We ran DFT (r2SCAN) on Ni8Pd4Te5 (space group I4/m) and found that its bulk elastic modulus is 133 GPa.
We ran DFT (r2SCAN) on Ce3Np2O10 (space group R-3m) and found that its bulk elastic modulus is 200 GPa.
We ran DFT (r2SCAN) on Ta2Ni3Si (space group P63/mmc) (no spin) and found that its bulk elastic modulus is 247 GPa.
When EuCu4P3 (space group P4/mmm) is calculated with DFT (r2SCAN), the bulk elastic modulus is 111 GPa.